DFT results

Compound, Symmetry, Method, Remark, Average electron effective mass [m_0], lab value
trigonal BaSr₂Pb₂Nb₄O₁₅, P3m1, DFT (r2SCAN), doubtful, 0.90, -
monoclinic LaY₂Ga₃N₆ (lanthanum yttrium gallium nitride), C2, SOGGA, -, 0.62, -
rhombohedral Bi₂S₂Te, R3m, r2SCAN+D3(BJ), -, 0.24, -
orthorhombic RbKMgSnTe₄, I222, HLE17, -, 0.54, -
4H-AgI, -, DFT (r2SCAN), -, 0.25, AgI (phase not stated): electron mass 0.53 m_e (weighted average over directions)
HfZrTiPtS8, P2/m, GFN1-xTB (tight binding), doubtful, 3.51, -
LaYSc2Cu4O8, C2/m, DFT (PBEsol), doubtful: it relaxed to a cell whose proportions differ from the given one's by over 8%, 0.93, -
monoclinic ordered In₀.₂Al₀.₈As₀.₈Sb₀.₂, Cm, LAK, -, 0.12, -